Computed values

slab of Ge(110) whose top-layer atoms are each capped with one H, etch step Cl2(g) → Cl (on a further Ge) + Cl (on the site's own Ge), with the surface's Ge-Ge and Ge-Ge parted, and Ge-H formed (the first reaction of Cl2 near the Ge-Ge chain bond of (*Ge)(*GeH)2GeH), 1.36 nm² supercell by r2SCAN+rVV10 → zero-point energy correction to the barrier relative to the adsorbed reactant -0.03 eV, ZPE correction to the transition-state energy relative to the separated reactants -0.03 eV, change in zero-point energy upon adsorption, before reaction 0 eV, ΔE<sub>ZPE</sub> for forming the product from the separated reactants 0.00 eV
otherwise bare InP(110), reaction Ga(CH3)2* → GaCH3* + CH3* (decomposition of an adsorbed fragment; the group's CH3 moves to a surface In atom that is bonded to its site, and its Ga atom bonds to a surface P atom that is two bonds from its site) at two bonded surface atoms (In-CH3 and P-Ga(CH3)2), surface cell area 1.47 nm² by r2SCAN+rVV10 → ZPE correction to the barrier -0.03 eV, zero-point energy correction to the reaction energy -0.01 eV
Si<sub>0.5</sub>Ge<sub>0.5</sub>(100) with coadsorbed OH (on every dimer Si) and H (on every dimer Ge) in an alternating-side pattern along the row, etch step (*GeH)(*Si)2Si(OH) + HBr(g) → (*GeH)(*Si)2SiBr + H2O(g) (HBr replacing OH), 1.22 nm² surface cell, reaction at Si breaking its 1.66 Å bond, initial-state bond distances 1.66 Å (O), 2.35 Å (Si), 2.36 Å (Si) and 2.47 Å (Ge) by r2SCAN+rVV10 (remark: one random arrangement of the alloy) → zero-point energy correction to the barrier relative to the adsorbed reactant 0.09 eV, ZPE correction to the transition-state energy relative to the separated reactants 0.14 eV, change in zero-point energy upon adsorption, before reaction 0.05 eV, zero-point contribution to ΔE<sub>rxn</sub> from separated reactants to separated products 0.07 eV
bare (001) face of GaAs with the β-type centered (4×4) reconstruction, reaction SbH3(g) → SbH2* + H* (dissociative adsorption) at the two atoms of one dimer (bare As and bare As), dimer located midway along its block, lateral cell area 1.28 nm² by r2SCAN+rVV10 → ZPE correction to the activation barrier, relative to the adsorbed state -0.04 eV, zero-point energy correction to the transition-state energy relative to the separated reactants -0.01 eV, change in zero-point energy on adsorption, before reaction 0.03 eV
β-Si<sub>3</sub>N<sub>4</sub>(0001) surface with 6.0 NH<sub>2</sub>/nm² and 6.0 NH/nm², reaction N-AlMeCl* + N2H4 → N-AlCl(NHNH2)* + CH4 (co-reactant's ligand exchange; following N-H* + AlMe2Cl → N-AlMeCl* + CH4; the grafted Al is bonded to one N and two NH2 of the surface), 1.50 nm² surface cell by r2SCAN+rVV10 → ZPE correction to the activation energy relative to the adsorbed state -0.11 eV, zero-point energy correction to the transition-state energy relative to the separated reactants -0.06 eV, ZPE contribution to the adsorption energy of the intact reactant 0.05 eV, change in zero-point energy from isolated reactants to isolated products -0.02 eV
bare α-Al2O3(0001), ligand transfer O* + MoF6 → O-MoF5* + F*, which hands F to a top Al atom (originally bonded to 3 O), 1.37 nm² cell by r2SCAN+rVV10 (remark: other bonds change too) → ZPE correction to the activation energy from the adsorbed state -0.02 eV, zero-point energy correction to the transition-state energy, relative to the separated reactants 0.01 eV
α-cristobalite SiO<sub>2</sub>(101) slab with 4.9 single Si–OH groups per square nanometer of surface, reaction O-H* + Si(OMe)4 + MeNH2 → O-Si(OMe)3* + MeOH + MeNH2 (first ligand exchange), 1.63 nm² surface cell by r2SCAN+rVV10 → ZPE correction to the activation energy relative to the adsorbed state 0.01 eV, zero-point energy correction to the transition-state energy relative to the separated reactants 0.09 eV, zero-point correction to the co-adsorption energy of both molecules before reaction 0.08 eV, change in zero-point energy from isolated reactants to isolated products -0.03 eV
Si(100)-(2×1), with one H on each dimer atom, reaction Si-H* + BEt3 → Si-BEt2* + C2H6 (ligand exchange on a hydrogen-ended surface), 1.18 nm² cell by r2SCAN+rVV10 → ZPE correction to the activation energy relative to the adsorbed state 0.03 eV, zero-point energy correction to the transition-state energy relative to the separated reactants 0.03 eV, ZPE contribution to the adsorption energy of the intact reactant 0.00 eV, change in zero-point energy from isolated reactants to isolated products 0.05 eV
otherwise H-covered AlN(0001), reaction InCH3(g) + NH2* → NH(InH(CH3))* (insertion in a surface bond) at a surface Al atom, H on three top atoms in four, a neighbouring Al bears H, 1.00 nm² cell by r2SCAN+rVV10 (remark: the surface rearranged as it relaxed) → ZPE correction to the activation barrier, relative to the adsorbed state -0.19 eV, zero-point energy correction to the transition-state energy relative to the separated reactants -0.11 eV, change in zero-point energy on adsorption, before reaction 0.08 eV, difference in zero-point energy between the product and the separated reactants (product minus reactants) -0.05 eV
a-InGaZnO<sub>4</sub> at a surface coverage of 6.9 OH/nm², reaction O-H* + Sn(iPr)(NMe2)3 → O-Sn(iPr)(NMe2)2* + HNMe2 (first ligand exchange), 1.16 nm² surface cell by r2SCAN+rVV10 (remark: one patch of a glass that a learned potential made) → ZPE correction to the activation energy relative to the adsorbed state -0.09 eV, zero-point energy correction to the transition-state energy relative to the separated reactants -0.09 eV, ZPE contribution to the adsorption energy of the intact reactant 0.00 eV, change in zero-point energy from isolated reactants to isolated products 0.01 eV
LaF<sub>3</sub> (0001) surface, ligand transfer F* + SiHCl(CH3)2 → H* + SiFCl(CH3)2, which hands H to a top La atom (originally bonded to 9 F), surface unit cell of 1.33 nm² by r2SCAN+rVV10 (remark: the saddle covers only a later part of the step) → ZPE correction to the activation energy from the adsorbed state -0.03 eV, zero-point energy correction to the transition-state energy, relative to the separated reactants 0.01 eV
Ge(001) surface with a 2×1 surface unit cell and Cl termination, reaction PH3(g) + Cl* → PH2* + HCl(g) (exchange with a surface group; the two bonds swap partners) at a surface Sn atom next to Ge, surface cell area 2.56 nm² by r2SCAN+rVV10 → ZPE correction to the activation barrier, relative to the adsorbed state -0.11 eV, zero-point energy correction to the transition-state energy relative to the separated reactants -0.03 eV, change in zero-point energy on adsorption, before reaction 0.08 eV, zero-point vibrational energy (ZPVE) correction to the reaction energy between separated reactants and separated products -0.02 eV
hydroxylated wurtzite ZnO(0001), with 5.6 bridging OH per nm², reaction O-H* + InCl3 → O-InCl2* + HCl (first ligand exchange), 1.08 nm² cell by r2SCAN+rVV10 (remark: the polar slab has an unscreened field; the saddle may be that of another motion) → zero-point correction to the activation barrier (from an intermediate) -0.16 eV, zero-point energy correction to the transition-state energy relative to the separated reactants -0.07 eV
hydroxylated β-Ga<sub>2</sub>O<sub>3</sub>(010) bearing 5.8 terminal and 5.8 bridging OH groups per nm², reaction O-H* + ZnEt2 → O-ZnEt* + C2H6 (first ligand exchange), 1.37 nm² surface cell by r2SCAN+rVV10 → ZPE correction to the activation energy relative to the adsorbed state -0.13 eV, zero-point energy correction to the transition-state energy relative to the separated reactants -0.13 eV, ZPE contribution to the adsorption energy of the intact reactant 0.00 eV, change in zero-point energy from isolated reactants to isolated products -0.01 eV
fluorinated m-ZrO<sub>2</sub>(-111) with 18.0 F/nm², ligand transfer F* + SiCl4 → Cl* + SiFCl3, which hands Cl to a top Zr atom (originally bonded to 5 F and 3 O; already with 1 Cl in place of as many F), surface unit cell of 1.33 nm² by r2SCAN+rVV10 (remark: the starting surface has a lower form; the surface is metastable, as it has a lower form) → ZPE correction to the activation energy from the adsorbed state 0.00 eV, zero-point energy correction to the transition-state energy, relative to the separated reactants 0.02 eV, ZPVE correction to the adsorption energy before reaction 0.01 eV
clean GaN(10-10), reaction N2H4(g) → N2H3* + H* (dissociative adsorption; N2H3 goes to the Ga atom and H to the N atom) at two top atoms that face each other across a trough (bare Ga and bare N), 1.32 nm² cell by r2SCAN+rVV10 → ZPE correction to the activation barrier, relative to the adsorbed state -0.13 eV, zero-point energy correction to the transition-state energy relative to the separated reactants -0.04 eV, change in zero-point energy on adsorption, before reaction 0.08 eV, difference in zero-point energy between the product and the separated reactants (product minus reactants) 0.07 eV